Relaxed structures from a DFT study of B on C's site next to O on C's site in C (Fd-3m)

They can include metastable forms and reference structures, such as a clean host or a free molecule. Learned potentials proposed many of the starting structures, and made any amorphous part.

A periodic cell (BC254O, charge +1), relaxed in HSE06:
256
Lattice="-7.0913 7.0913 7.0913 7.0913 -7.0913 7.0913 7.0913 7.0913 -7.0913" pbc="T T T"
C 6.204 6.204 -6.205
C 7.089 5.319 -5.318
C 5.318 7.091 -5.318
C 6.203 4.432 -4.432
C 4.432 6.205 -4.432
C 3.546 3.545 -3.545
C 7.088 3.546 -3.545
C 5.317 5.319 -3.545
C 3.546 7.092 -3.546
C 2.66 2.659 -2.658
C 6.203 2.658 -2.659
C 4.432 4.432 -2.659
C 7.973 4.433 -2.658
C 2.661 6.207 -2.66
C 6.204 6.205 -2.659
C 4.432 7.978 -2.66
C 3.545 1.773 -1.772
C 7.09 1.773 -1.773
C 10.631 1.764 -1.76
C 1.775 3.546 -1.771
C 5.318 3.544 -1.773
C 8.86 3.552 -1.769
C 3.545 5.319 -1.772
C 7.089 5.319 -1.772
C 5.318 7.092 -1.773
C 3.545 8.863 -1.775
C 2.659 0.887 -0.886
C 6.204 0.887 -0.886
C 9.742 0.887 -0.878
C 0.891 2.659 -0.881
C 4.431 2.659 -0.886
C 7.977 2.657 -0.885
C 2.66 4.432 -0.886
C 6.204 4.429 -0.888
C 0.886 6.206 -0.886
C 4.434 6.204 -0.887
C 2.658 7.977 -0.89
C -0.001 0 0
C 3.546 0.001 0
C 7.091 0.002 0
C 10.636 -0.001 0.003
C 1.775 1.773 0.003
C 5.318 1.773 0
C 8.86 1.772 0.005
C 0.001 3.546 0.003
C 3.546 3.545 0.001
C 7.091 3.546 0
C 1.772 5.317 0
C 5.319 5.314 -0.003
C 3.539 7.088 -0.003
C 1.765 8.858 -0.007
C 2.657 -0.885 0.885
C 6.205 -0.883 0.886
C 9.75 -0.887 0.888
C 0.886 0.887 0.887
C 4.432 0.888 0.887
C 7.975 0.887 0.889
C 11.523 0.886 0.888
C -0.886 2.659 0.888
C 2.66 2.659 0.888
C 6.204 2.659 0.887
C 9.749 2.659 0.888
C 0.886 4.432 0.888
C 4.432 4.43 0.886
C 7.978 4.43 0.887
C -0.888 6.207 0.889
C 2.659 6.202 0.887
C 6.204 6.196 0.879
C 0.882 7.977 0.886
C 4.442 7.974 0.886
C 2.652 9.756 0.88
C 0.884 11.525 0.885
C 3.491 8.818 1.719
C 3.547 -1.767 1.775
C 10.637 -1.773 1.774
C 1.772 0.001 1.774
C 5.319 0.003 1.773
C 8.863 0 1.773
C 0 1.773 1.773
C 3.546 1.774 1.774
C 7.09 1.773 1.774
C 10.637 1.772 1.773
C -1.773 3.545 1.773
C 1.773 3.545 1.774
C 5.318 3.545 1.773
C 8.864 3.545 1.774
C 0 5.319 1.773
C 3.546 5.316 1.774
C 7.092 5.316 1.772
C -1.774 7.092 1.774
C 1.769 7.088 1.767
C 5.326 7.078 1.767
C -0.003 8.863 1.773
C -1.774 10.636 1.774
C 1.766 10.635 1.775
C 2.652 -2.653 2.654
C 6.207 -2.659 2.67
C 9.752 -2.659 2.66
C 0.884 -0.885 2.658
C 4.432 -0.882 2.66
C 7.978 -0.886 2.662
C -0.887 0.886 2.659
C 2.659 0.888 2.66
C 6.204 0.888 2.66
C 9.75 0.886 2.66
C -2.659 2.659 2.659
C 0.886 2.659 2.659
C 4.432 2.659 2.66
C 7.977 2.659 2.66
C -0.887 4.432 2.66
C 2.658 4.43 2.66
C 6.205 4.431 2.659
C -2.66 6.205 2.66
C 0.885 6.204 2.662
C 4.432 6.202 2.66
C -0.888 7.978 2.66
C 2.658 7.974 2.67
C -2.66 9.75 2.66
C 0.881 9.75 2.66
C 5.317 -1.768 3.545
C 8.868 -1.77 3.547
C -0.002 0.001 3.547
C 3.545 0.003 3.547
C 7.09 0 3.546
C -1.773 1.772 3.545
C 1.772 1.773 3.546
C 5.318 1.773 3.546
C 8.863 1.772 3.545
C -3.545 3.545 3.545
C -0.001 3.544 3.546
C 3.545 3.545 3.546
C 7.091 3.545 3.546
C -1.773 5.319 3.545
C 1.769 5.314 3.547
C 5.319 5.317 3.547
C -3.546 7.091 3.546
C -0.001 7.092 3.546
C -1.774 8.864 3.546
C 1.768 8.865 3.545
C 3.491 -3.492 3.591
C 7.104 -3.54 3.554
C 1.765 -1.766 3.552
C 3.539 7.078 3.554
C 4.442 -2.659 4.435
C 7.986 -2.651 4.432
C 2.658 -0.883 4.433
C 6.206 -0.885 4.434
C 0.886 0.887 4.432
C 4.432 0.888 4.432
C 7.977 0.887 4.432
C -0.887 2.658 4.431
C 2.659 2.659 4.432
C 6.204 2.659 4.432
C 9.75 2.659 4.431
C -2.66 4.432 4.431
C 0.884 4.429 4.432
C 4.431 4.431 4.433
C 7.977 4.432 4.432
C -4.433 6.204 4.432
C -0.887 6.205 4.432
C 2.651 6.196 4.432
C 6.204 6.204 4.432
C -2.66 7.977 4.432
C 0.885 7.976 4.434
C 2.658 9.739 4.435
C 6.226 -4.398 4.454
C 4.398 7.956 4.454
C 7.098 -5.314 5.326
C 5.326 -3.54 5.332
C 3.539 -1.769 5.322
C 7.092 -1.771 5.32
C 1.772 0.002 5.319
C 5.318 0 5.318
C 8.863 -0.001 5.317
C -0.001 1.773 5.318
C 3.546 1.773 5.318
C 7.09 1.772 5.318
C -1.773 3.546 5.316
C 1.772 3.546 5.319
C 5.318 3.545 5.319
C 8.863 3.545 5.317
C -3.546 5.318 5.317
C 0 5.319 5.317
C 3.544 5.316 5.32
C 7.09 5.318 5.318
C -5.319 7.091 5.318
C -1.773 7.092 5.318
C 1.77 7.089 5.32
C 5.313 7.084 5.326
C 6.204 -6.205 6.205
C 4.432 -4.433 6.208
C 2.659 -2.659 6.208
C 6.204 -2.651 6.214
C 0.886 -0.887 6.204
C 4.434 -0.886 6.206
C -0.885 0.884 6.204
C 2.661 0.887 6.203
C 6.204 0.887 6.205
C -2.659 2.659 6.2
C 0.887 2.657 6.205
C 4.432 2.659 6.205
C 7.975 2.66 6.203
C -4.434 4.433 6.203
C -0.886 4.433 6.201
C 2.659 4.43 6.206
C 6.204 4.432 6.205
C -2.661 6.207 6.203
C 0.885 6.204 6.206
C 4.432 6.199 6.211
C 5.319 -5.319 7.093
C 3.546 -3.547 7.094
C 1.772 -1.772 7.093
C 5.319 -1.77 7.096
C 0.001 -0.002 7.09
C 3.545 0 7.091
C 7.089 -0.001 7.091
C -1.775 1.774 7.087
C 1.777 1.772 7.088
C 5.317 1.772 7.091
C -3.545 3.544 7.085
C 3.546 3.545 7.092
C 7.089 3.545 7.091
C 0.003 3.552 7.088
C -5.32 5.319 7.091
C -1.767 5.325 7.084
C 1.774 5.319 7.091
C 5.317 5.315 7.095
C 4.432 -2.659 7.98
C 2.66 -0.887 7.978
C 0.894 0.887 7.97
C 4.432 0.886 7.978
C -0.884 2.648 7.978
C 2.66 2.659 7.977
C 6.203 2.659 7.978
C -2.665 4.439 7.971
C 0.889 4.432 7.978
C 4.432 4.43 7.979
C -1.728 3.599 8.811
C 3.546 -1.773 8.865
C 1.775 -0.001 8.864
C 0.012 1.764 8.859
C 3.546 1.772 8.865
C 1.775 3.545 8.865
C 0.003 5.322 8.858
C -0.865 0.864 9.717
O -2.694 2.694 9.716
C 2.66 -2.661 9.751
C 0.891 -0.892 9.751
C 2.66 0.886 9.751
C 0.889 2.658 9.751
C 1.775 -1.776 10.637
C 0.007 -0.008 10.632
C 1.774 1.772 10.638
B -1.717 1.716 10.693
C 0.886 0.887 11.523
C 0.885 -0.886 13.295

A periodic cell (BC254O, net moment 1 μB), relaxed in HSE06:
256
Lattice="-7.0913 7.0913 7.0913 7.0913 -7.0913 7.0913 7.0913 7.0913 -7.0913" pbc="T T T"
C 6.206 6.204 -6.205
C 5.319 7.091 -5.319
C 4.434 6.205 -4.433
C 4.431 9.749 -4.431
C 5.32 5.317 -3.547
C 3.548 7.092 -3.547
C 5.318 8.863 -3.545
C 3.545 10.636 -3.545
C 2.66 2.658 -2.659
C 4.433 4.427 -2.664
C 7.981 4.431 -2.661
C 2.663 6.205 -2.663
C 6.206 6.204 -2.66
C 4.432 7.977 -2.66
C 3.546 1.772 -1.772
C 10.633 1.767 -1.766
C 1.778 3.546 -1.77
C 5.32 3.542 -1.776
C 8.873 3.549 -1.781
C 3.547 5.31 -1.781
C 7.093 5.317 -1.774
C 5.317 7.088 -1.774
C 3.543 8.861 -1.775
C 2.66 0.886 -0.885
C 6.206 0.887 -0.887
C 9.744 0.889 -0.882
C 0.897 2.658 -0.875
C 4.433 2.658 -0.887
C 7.983 2.658 -0.891
C 2.661 4.428 -0.888
C 6.206 4.428 -0.89
C 0.886 6.205 -0.886
C 4.431 6.189 -0.901
C 2.653 7.97 -0.898
C 6.201 7.977 -0.882
C 4.429 9.747 -0.884
C 2.659 11.52 -0.882
C 3.546 0.001 0.001
C 7.092 0.002 0
C 10.636 0.001 0
C 1.778 1.773 0.007
C 5.32 1.773 -0.001
C 8.863 1.773 0.002
C 0.002 3.546 0.006
C 3.547 3.543 0
C 7.095 3.545 -0.004
C 1.77 5.311 -0.002
C 5.319 5.311 -0.007
C 3.541 7.061 -0.027
C 7.09 7.09 0
C 1.747 8.858 -0.025
C 5.304 8.86 0.007
C 3.544 10.624 0.006
C 2.659 -0.885 0.887
C 6.208 -0.881 0.889
C 9.751 -0.885 0.887
C 0.887 0.886 0.888
C 4.433 0.888 0.887
C 7.977 0.889 0.888
C 11.524 0.887 0.887
C -0.887 2.658 0.889
C 2.662 2.658 0.89
C 6.207 2.659 0.885
C 9.75 2.66 0.887
C 0.884 4.428 0.889
C 4.432 4.429 0.885
C 7.978 4.432 0.886
C -0.891 6.205 0.891
C 2.652 6.19 0.88
C 6.2 6.198 0.879
C 4.415 7.946 0.864
C 0.874 7.97 0.881
C 2.639 9.726 0.868
C 0.89 11.52 0.887
C 3.383 8.688 1.612
C 3.547 -1.765 1.776
C 7.105 -1.756 1.775
C 10.638 -1.772 1.773
C 1.773 0.001 1.774
C 5.32 0.005 1.773
C 8.868 0.005 1.773
C 0 1.772 1.774
C 3.547 1.774 1.775
C 7.091 1.775 1.773
C 10.638 1.773 1.773
C -1.776 3.543 1.775
C 1.772 3.543 1.775
C 5.319 3.546 1.772
C 8.864 3.546 1.773
C -0.009 5.31 1.775
C 3.543 5.313 1.772
C 7.09 5.318 1.771
C -1.775 7.092 1.776
C 1.744 7.061 1.769
C 5.316 7.082 1.761
C -0.003 8.861 1.771
C -1.773 10.636 1.773
C 1.778 10.624 1.772
C 0.002 12.407 1.773
C 2.636 7.946 2.643
C 9.753 -2.658 2.659
C 6.234 -2.627 2.673
C 0.889 -0.888 2.659
C 4.435 -0.877 2.663
C 7.986 -0.877 2.661
C -0.886 0.885 2.66
C 2.658 0.888 2.661
C 6.205 0.891 2.66
C 9.753 0.889 2.659
C 0.885 2.658 2.661
C 4.431 2.66 2.66
C 7.977 2.661 2.659
C -0.892 4.427 2.661
C 2.656 4.429 2.66
C 6.204 4.433 2.658
C -2.661 6.205 2.662
C 0.871 6.189 2.659
C 4.429 6.203 2.657
C -0.888 7.977 2.661
C -2.659 9.749 2.659
C 0.888 9.747 2.657
C -0.885 11.522 2.658
C 1.776 -1.772 3.549
C 8.872 -1.767 3.546
C 0.001 -0.001 3.547
C 3.545 0.005 3.548
C 7.094 0.006 3.546
C 1.771 1.773 3.548
C 5.317 1.776 3.545
C 8.864 1.775 3.545
C -0.004 3.542 3.548
C 3.544 3.546 3.547
C 7.09 3.547 3.545
C -1.775 5.317 3.548
C 1.765 5.311 3.547
C 5.316 5.32 3.544
C -3.547 7.091 3.548
C -0.002 7.088 3.545
C 3.533 7.082 3.544
C -1.773 8.863 3.546
C 1.779 8.86 3.532
C -3.544 10.635 3.544
C 0.002 10.635 3.544
C 3.562 -3.482 3.583
C 7.111 -3.532 3.561
C 5.327 -1.752 3.555
C 7.991 -2.648 4.435
C 2.66 -0.881 4.436
C 6.21 -0.875 4.438
C 0.885 0.887 4.435
C 4.431 0.891 4.433
C 7.976 0.889 4.429
C -0.889 2.657 4.435
C 2.656 2.659 4.435
C 6.201 2.661 4.429
C 9.749 2.659 4.432
C -2.661 4.431 4.435
C 0.881 4.428 4.435
C 4.43 4.433 4.432
C 7.976 4.434 4.432
C -4.433 6.204 4.434
C -0.888 6.204 4.434
C 2.651 6.198 4.428
C 6.201 6.21 4.429
C -2.66 7.976 4.434
C 0.89 7.977 4.429
C 4.397 7.971 4.439
C -0.885 9.749 4.43
C 2.681 9.743 4.419
C 6.245 -4.398 4.474
C 4.444 -2.627 4.462
C 7.106 -5.308 5.334
C 5.333 -3.532 5.339
C 3.547 -1.756 5.333
C 7.095 -1.768 5.323
C 1.772 0.002 5.32
C 5.317 0.006 5.322
C 8.862 -0.002 5.312
C -0.004 1.772 5.323
C 3.545 1.775 5.32
C 7.084 1.774 5.312
C -1.776 3.544 5.322
C 1.768 3.545 5.323
C 5.317 3.547 5.318
C 8.861 3.545 5.318
C -3.547 5.316 5.322
C -0.002 5.317 5.321
C 3.543 5.318 5.318
C 7.089 5.321 5.317
C -1.773 7.09 5.32
C 1.771 7.09 5.318
C 5.31 7.094 5.316
C 0.003 8.863 5.315
C 6.205 -6.202 6.204
C 4.435 -4.43 6.208
C 2.662 -2.656 6.207
C 6.207 -2.648 6.219
C 0.886 -0.886 6.205
C 4.433 -0.877 6.214
C 2.659 0.889 6.205
C 6.201 0.889 6.205
C 0.88 2.658 6.212
C 4.431 2.661 6.206
C 7.964 2.657 6.193
C -0.89 4.431 6.209
C 2.658 4.432 6.206
C 6.203 4.434 6.205
C -2.661 6.203 6.208
C 0.885 6.205 6.205
C 4.432 6.204 6.206
C 7.09 -7.091 7.091
C 5.319 -5.318 7.092
C 3.547 -3.545 7.093
C 1.772 -1.772 7.092
C 5.318 -1.767 7.1
C 3.545 0.005 7.096
C 7.084 -0.002 7.09
C 1.774 1.773 7.091
C 5.316 1.775 7.092
C -0.009 3.549 7.102
C 3.545 3.546 7.092
C 7.089 3.545 7.089
C -5.318 5.317 7.092
C -1.771 5.319 7.096
C 1.773 5.319 7.092
C 5.317 5.318 7.092
C 4.431 -2.658 7.981
C 2.659 -0.885 7.98
C 0.89 0.889 7.973
C 4.431 0.889 7.981
C -0.9 2.652 8
C 2.659 2.66 7.978
C 6.203 2.659 7.978
C -2.664 4.433 7.989
C 0.888 4.435 7.982
C 4.432 4.432 7.978
C 3.544 -1.772 8.866
C 1.772 0.001 8.865
C 0.006 1.767 8.862
C 3.545 1.773 8.866
C 1.774 3.546 8.866
C -1.737 3.609 8.881
C -0.881 0.88 9.717
C -4.422 4.433 9.747
C 2.659 -2.659 9.752
C 0.886 -0.887 9.751
C 2.658 0.887 9.752
C 0.888 2.661 9.754
O -2.541 2.867 9.87
C 1.772 -1.773 10.637
C -0.004 0.003 10.63
C 1.773 1.773 10.639
B -1.734 1.779 10.677
C 0.884 0.89 11.524
C 1.771 0.001 12.41
C 0.885 -0.886 13.296

A periodic cell (BC254O, charge -1, net moment 2 μB), relaxed in r2SCAN:
256
Lattice="-7.1195 7.1195 7.1195 7.1195 -7.1195 7.1195 7.1195 7.1195 -7.1195" pbc="T T T"
C 7.116 5.341 -5.34
C 6.227 4.45 -4.45
C 4.451 6.231 -4.452
C 9.772 4.457 -4.428
C 7.997 6.24 -4.447
C 4.449 9.789 -4.449
C 7.114 3.56 -3.559
C 5.338 5.34 -3.561
C 8.875 5.36 -3.559
C 3.562 7.122 -3.561
C 3.56 10.677 -3.559
C 10.521 3.707 -3.401
C 2.673 2.668 -2.669
C 6.227 2.668 -2.669
C 9.768 2.683 -2.653
C 4.449 4.446 -2.673
C 7.996 4.454 -2.664
C 2.674 6.231 -2.673
C 6.226 6.232 -2.67
C 4.45 8.01 -2.67
C 2.669 9.788 -2.669
C 3.561 1.777 -1.777
C 7.115 1.779 -1.777
C 10.669 1.784 -1.782
C 1.787 3.56 -1.777
C 5.338 3.557 -1.78
C 8.872 3.559 -1.757
C 3.562 5.333 -1.786
C 7.113 5.341 -1.778
C 5.338 7.118 -1.781
C 3.558 8.898 -1.78
C 1.778 10.677 -1.779
C 2.672 0.886 -0.886
C 6.228 0.888 -0.888
C 9.783 0.897 -0.889
C 0.901 2.668 -0.881
C 4.449 2.667 -0.888
C 7.994 2.671 -0.877
C 2.672 4.447 -0.89
C 6.225 4.447 -0.889
C 9.783 4.454 -0.88
C 4.447 6.217 -0.902
C 2.665 8.004 -0.898
C 6.228 8.009 -0.888
C 4.451 9.786 -0.886
C 2.672 11.563 -0.882
C 3.56 -0.006 0.005
C 7.12 0 0.001
C 10.679 0.005 -0.004
C 1.786 1.78 0.006
C 5.338 1.778 0.003
C 8.893 1.781 0.004
C 0 3.56 0.002
C 3.561 3.558 0.002
C 7.111 3.558 0.007
C 1.778 5.335 -0.001
C 5.339 5.334 -0.005
C 3.56 7.096 -0.022
C 1.755 8.899 -0.02
C 3.563 10.664 0.013
C 1.78 12.455 0.004
C 6.234 -0.89 0.893
C 9.793 -0.886 0.887
C 13.348 -0.888 0.887
C 0.891 0.889 0.89
C 4.45 0.887 0.893
C 8.008 0.891 0.893
C 11.569 0.892 0.887
C 2.672 2.668 0.893
C 6.225 2.669 0.895
C 9.788 2.67 0.891
C 0.887 4.446 0.891
C 4.449 4.448 0.89
C 8.006 4.449 0.893
C 2.664 6.22 0.886
C 6.226 6.224 0.883
C 0.877 8.004 0.886
C 4.433 7.988 0.875
C 2.652 9.768 0.882
C 0.891 11.566 0.893
C 3.401 8.74 1.633
C 3.563 -1.793 1.795
C 7.139 -1.767 1.781
C 10.682 -1.777 1.778
C 1.778 -0.001 1.782
C 5.34 -0.002 1.782
C 8.904 0.005 1.78
C 12.458 0.002 1.777
C -0.001 1.78 1.779
C 3.56 1.779 1.782
C 7.117 1.779 1.782
C 10.679 1.781 1.779
C 1.779 3.558 1.781
C 5.337 3.559 1.782
C 8.899 3.559 1.781
C -0.009 5.332 1.782
C 3.558 5.338 1.779
C 7.12 5.338 1.78
C -1.781 7.12 1.783
C 1.753 7.097 1.78
C 5.346 7.114 1.772
C -0.005 8.898 1.78
C 1.779 10.672 1.788
C 9.795 -2.668 2.668
C 6.268 -2.65 2.671
C 4.451 -0.894 2.674
C 8.02 -0.882 2.669
C -0.894 0.893 2.669
C 2.669 0.889 2.671
C 6.229 0.889 2.671
C 9.792 0.893 2.669
C 0.889 2.669 2.67
C 4.449 2.67 2.67
C 8.008 2.67 2.671
C -0.895 4.445 2.67
C 2.668 4.449 2.669
C 6.229 4.451 2.67
C -2.67 6.228 2.672
C 0.875 6.216 2.668
C 4.449 6.233 2.668
C -0.893 8.009 2.671
C 2.648 7.993 2.657
C -2.669 9.789 2.67
C 0.886 9.788 2.671
C 7.146 -3.547 3.573
C 5.338 -1.783 3.56
C 8.909 -1.774 3.56
C -0.007 0.006 3.559
C 3.558 0 3.561
C 7.12 0 3.559
C -1.782 1.781 3.56
C 1.779 1.78 3.559
C 5.338 1.78 3.559
C 8.899 1.78 3.56
C -0.002 3.557 3.56
C 3.56 3.56 3.559
C 7.118 3.561 3.56
C -1.781 5.337 3.562
C 1.774 5.336 3.559
C 5.339 5.344 3.558
C -3.558 7.117 3.563
C -0.004 7.117 3.561
C 3.55 7.122 3.556
C -1.781 8.898 3.562
C 1.776 8.903 3.556
C -3.557 10.678 3.559
C 4.45 0.89 4.449
C 8.007 0.89 4.447
C 2.672 2.671 4.447
C 6.226 2.67 4.446
C 0.889 4.447 4.448
C 4.45 4.453 4.447
C 2.664 6.229 4.443
C 6.23 6.237 4.443
C 0.888 8.011 4.448
C 4.42 8.025 4.434
C 6.273 -4.419 4.48
C 4.433 -2.655 4.471
C 8.026 -2.661 4.45
C 2.665 -0.882 4.455
C 6.228 -0.892 4.45
C 0.887 0.892 4.45
C -0.891 2.669 4.45
C -2.67 4.447 4.453
C 8.01 4.45 4.45
C -4.448 6.226 4.453
C -0.892 6.228 4.452
C -2.67 8.006 4.453
C 7.135 -5.327 5.349
C 5.346 -3.552 5.345
C 7.121 -1.778 5.341
C 1.778 0.004 5.341
C 5.338 0.002 5.341
C 8.898 -0.001 5.335
C 0 1.78 5.339
C 3.562 1.781 5.337
C 7.112 1.781 5.333
C -1.78 3.558 5.342
C 1.785 3.56 5.335
C 5.339 3.562 5.337
C -3.559 5.334 5.345
C 0 5.339 5.34
C 3.559 5.344 5.335
C 7.118 5.343 5.338
C -5.338 7.119 5.341
C -1.781 7.115 5.344
C 1.778 7.121 5.338
C 5.331 7.134 5.325
C 3.56 -1.758 5.363
C 6.23 -6.223 6.222
C 4.449 -4.447 6.226
C 6.226 -2.663 6.236
C 0.888 -0.889 6.23
C 4.447 -0.878 6.242
C 8.008 -0.89 6.229
C 2.674 0.893 6.228
C 6.226 0.89 6.227
C 0.901 2.671 6.222
C 4.451 2.672 6.228
C 7.997 2.668 6.219
C -0.885 4.447 6.23
C 2.673 4.452 6.226
C 6.229 4.453 6.228
C -6.229 6.229 6.23
C -2.669 6.223 6.237
C 0.891 6.231 6.229
C 4.451 6.236 6.223
C 7.118 -7.117 7.116
C 5.339 -5.337 7.115
C 3.558 -3.559 7.121
C 1.778 -1.779 7.125
C 5.339 -1.775 7.126
C 0.002 -0.001 7.118
C 3.562 0.006 7.126
C 7.113 -0.002 7.118
C -1.781 1.78 7.123
C 1.79 1.779 7.113
C 5.338 1.781 7.119
C 0.019 3.558 7.107
C 3.562 3.562 7.117
C 7.116 3.56 7.118
C -1.776 5.331 7.128
C 1.785 5.342 7.117
C 5.338 5.344 7.115
C 6.229 -4.45 8.008
C 4.449 -2.67 8.011
C 2.672 -0.889 8.013
C 6.225 -0.891 8.012
C 0.906 0.889 8
C 4.449 0.893 8.013
C -0.851 2.669 7.99
C 2.675 2.671 8.008
C 6.227 2.671 8.009
C -2.661 4.431 8.029
C 0.902 4.453 8.006
C 4.451 4.452 8.007
C -4.448 6.221 8.016
C 5.337 -3.562 8.9
C 3.561 -1.782 8.901
C 1.787 -0.003 8.899
C 0.026 1.767 8.886
C 3.562 1.781 8.901
C -1.685 3.571 8.888
C 1.788 3.56 8.899
C 5.339 3.561 8.898
O -2.362 2.729 9.73
C 2.672 -2.673 9.792
C 0.901 -0.899 9.791
C -0.847 0.86 9.759
C 2.673 0.889 9.791
C 0.902 2.67 9.789
C 1.786 -1.786 10.679
C 0.015 -0.009 10.666
B -1.713 1.798 10.661
C 1.785 1.779 10.68
C 0.894 0.89 11.569
